Simulation summary

(010)-oriented triclinic Sn2VBaF8 surface in No. 2, d_slab = 5.5 Å; HISS; ionization potential: 4.99 eV
(11-20)-oriented rhombohedral In4ZnP4S surface in No. 160, d_slab = 8.2 Å; HSE12s; ionization potential: 5.73 eV
(100)-oriented tetragonal Cs2GeCl5Br surface in No. 107, d_slab = 11.0 Å; HISS; ionization potential: 8.05 eV
(111)-oriented cubic RuCa2H6 surface in No. 225, d_slab = 12.3 Å; HSE06; ionization potential: 4.77 eV
CaHgO2 in P63/mmc, (11-20) surface, 7.1 Å film; HSE06; ionization potential: 5.76 eV
(110)-oriented orthorhombic Cd2BeO3 surface in No. 36, d_slab = 15.0 Å; PBEsol; ionization potential: 5.54 eV
(11-20)-oriented trigonal Al3GaN2P2 surface in No. 156, d_slab = 3.5 Å; r2SCAN; ionization potential: 6.04 eV
(001)-oriented tetragonal Ti2GeO6 surface in No. 136, d_slab = 17.6 Å; PBEsol; ionization potential: 5.93 eV
(010)-oriented orthorhombic SnSeTe surface in No. 62, d_slab = 8.0 Å; HSE06 (remark: doubtful: this k-mesh is coarse for a metal); ionization potential: 5.20 eV
CsSrBr3 in R-3, (10-11) surface, 13.4 Å film; r2SCAN; ionization potential: 6.19 eV
(11-20)-oriented β-SrCN2 surface in No. 166, d_slab = 3.9 Å; r²SCAN+rVV10; ionization potential: 4.88 eV
ScBiO3 in Pnma, (100) surface, 8.8 Å film; r2SCAN; ionization potential: 5.69 eV